First-principles data

Hg1 S1 Se1 Zn1 in Cm, #8, Cl replacing S (next to 1 Hg and 3 Zn), sublattice concentration 1/9
functional: HSE06 hybrid DFT
remark: doubtful
energy of substitution: 0.66 eV

S2 Sn1 Te2 Zr1 in P3m1, #156, Ga replacing Sn (next to 6 S), sublattice concentration 1/8
functional: r2SCAN+D3(BJ)
energy of substitution: 0.01 eV

alpha-TeO2 in P41212, Y substituting for Te, 1 in 8
functional: MACE-MPA-0 (machine-learned potential)
energy of substitution: -6.32 eV

Al1 As1 Ga1 N1 in P222_1, #17, Sb replacing As, sublattice concentration 1/8
functional: MS-PBEl
remark: doubtful: it includes the strain energy of another functional's geometry
energy of substitution: 1.59 eV

C1 Co1 Y1 in P4_2/mmc, #131, B replacing C, sublattice concentration 1/8
functional: DFT (PBEsol)
energy of substitution: 1.04 eV

Ca1 F2 in Fm-3m, #225, Hf replacing Ca, sublattice concentration 1/8
functional: DFT (PBEsol)
energy of substitution: 5.69 eV

Zn2SiO4-V in Imma, #74, As replacing O (site 1 of 4), sublattice concentration 1/16
functional: DFT (PBEsol)
energy of substitution: 7.28 eV

CsC2N5 in C2/c, Al substituting for C (2-fold site), 1 in 8
functional: HSE06 hybrid DFT
remark: doubtful: it includes the strain energy of another functional's geometry
energy of substitution: 2.26 eV